Simulation summary

PET-OMAD-S (machine-learned potential) predicts that a (001) slab of monoclinic ordered Ge0.5Si0.5O2 (space group #14) (7.0 Å thick film) has a surface energy of 1.77 J/m².